As3Ca3Ga [No. 62] was studied in r2SCAN meta-GGA, where its static dielectric constant κ equals 18.3.
Within r2SCAN and r2SCAN+rVV10, kesterite Ag2SnTe4Zn is found to have a static dielectric constant κ of 13.3.